With r2SCAN on HSE06 geometries, we obtain for an In dopant on a Hf site next to a F dopant on an O site in baddeleyite-type HfO$_2$ (charge -1, spin 1/2, on the O site with 3 Hf at a mean 2.08 Å, about C1 symmetry, nucleus: Hf with 7 O at 2.06 to 2.24 Å, 4.01 Å from the atom with the most spin) (remark: this charge is never the stable one; the isotropic part lacks core polarization) a Hf-177 isotropic HFCC of 6.09 MHz and an axial part (A∥ − A$_{iso}$)/2 of the ¹⁷⁷Hf hyperfine tensor of 0.66 MHz.